* CaSc8SiS10 [P-1]: r²SCAN shear modulus of elasticity 51 GPa, E 124 GPa